Computed values

ZrTiAu6 (space group C2/m), Hf substituting for Zr, 1 in 4 by HSE => density of electronic states g(E) within roughly 0.4 eV on either side of the Fermi level 0.484 states/eV per atom
Ca1 Ir1 Ni1 P2 (space group I-4m2), carbon on the phosphorus site, 1/10 substitution by GGA-PBEsol => density of electronic states g(E) within roughly 0.4 eV on either side of the Fermi level 0.490 states/eV per atom
copper selenophosphate (space group Pmn21), boron on the copper site (site 1 of 2), 1/12 substitution by r²SCAN => calculated energy gap between occupied and unoccupied states 0.175 eV
strontia (space group P63/mmc), (10-11) facet, thickness t = 9.0 Å by N12-SX => calculated minimum vertical band gap 3.128 eV [experiment: bulk SrO (NaCl type, Fm-3m): smallest direct gap 5.79 eV (single crystal, 2 K, direct gap at X point)]
Al2 C4 Ta3 Zr3 (space group P3m1), zinc on the aluminum site (next to 6 Al, 3 Ta and 3 Zr), 1/6 substitution by GGA-PBEsol => density of electronic states g(E) within roughly 0.4 eV on either side of the Fermi level 0.342 states/eV per atom
Co1 Ti3 (space group Imm2) by SevenNet-0 (machine-learned potential) (remark: doubtful: it relaxed to a cell whose proportions differ from the given one's by over 8%) => shear modulus (VRH average) 24.81 GPa, polycrystalline Young's modulus (Hill) 69.93 GPa, VRH Poisson's ratio 0.409, polycrystalline longitudinal sound velocity 5.392 km/s, polycrystalline shear wave velocity 2.115 km/s, Debye temperature from elastic wave velocities 288.4 K
β-indium monoselenide (space group P63/mmc), rhenium on the selenium site, 25% Re-doped by PBEsol+SOC (remark: doubtful) => net spin magnetic moment per cell 0.181 μ_B, largest atomic spin magnetic moment 0.051 μ_B, maximum absolute m_orb over all atomic sites 0.004 μ_B
Al1 Au1 S2 (space group R-3m), (10-10) facet, thickness t = 10.2 Å by TASK (remark: doubtful: the gap is so narrow that the bands may be crossed or inverted) => calculated minimum vertical band gap 0.155 eV
Ag5 Cu3 (space group C2/m) by r2SCAN+D3(BJ)-ATM => density of electronic states g(E) within roughly 0.2 eV on either side of the Fermi level 0.262 states/eV per atom
YScO4 (space group Cm), (010) surface, 7.1 Å film by GGA-PBEsol => calculated bandgap 2.9 eV
Ag3 Al6 Zn1 (space group P-3m1), neutral antisite silver on the zinc sublattice, 40-atom supercell, referenced to the pure elements by GGA-PBEsol => energy of formation -0.2 eV
In6AlP6As (space group R3m), neutral In vacancy (site 4 of 6), 42-atom cell by GGA-PBEsol (remark: doubtful: it relaxed to a cell whose proportions differ from the given one's by over 8%) => net spin magnetic moment per cell 0.954 μ_B, largest atomic spin magnetic moment 0.255 μ_B
In2 Mn1 Ru1 Sn2 (space group P4212) by GGA-PBEsol => magnetization M 0.5 μB/atom
Ir1 Te6 V2 (space group C2/m), (100) facet, thickness t = 9.6 Å by GGA-PBEsol => work function 4.8 eV
Po3 Te1 Y4 (space group Pm-3m) by PET-MAD-S 1.6 (machine-learned potential) => formation energy per atom -1.2 eV/atom
Al1 Na1 Se2 (space group I-42d) by LDA => formation energy per atom -1.1 eV/atom
C6 Ge1 Si8 Sn1 (space group Pm) by GGA-PBEsol => mean atomic volume 13 Å³/atom
Al2 Ge1 Mg1 O6 (space group C2/c), (110) facet, thickness t = 12.5 Å by HSE => calculated bandgap 3.6 eV
Nb6CuAsP (space group P-6) by AM05 => mean atomic volume 16 Å³/atom
two-layer pseudowollastonite (calcium metasilicate) (space group C2/c), copper on the calcium site (site 2 of 2), 1/6 substitution by r²SCAN => a-axis lattice constant 11.85 Å, cell parameter along the b axis 6.819 Å, c lattice constant 10.48 Å, relative change in mean atomic volume -0.598 %
Ag2CdGeS4 (space group I-4) by GGA-PBEsol => CBM effective mass 0.11 mₑ
CsK2InF4 (space group Cm) by GGA-PBEsol => polycrystalline longitudinal sound velocity 2.677 km/s, polycrystalline shear wave velocity 1.294 km/s, Debye temperature from elastic wave velocities 153.9 K
Pd3In2S2 (space group R-3m), neutral O interstitial, 28-atom cell, from the pure elements by r²SCAN => energy of formation -0.2 eV
MgCd2Zn3S6 (space group P31m), (10-10) surface, 5.9 Å film by MGGAC => ionization potential (IP) 6.7 eV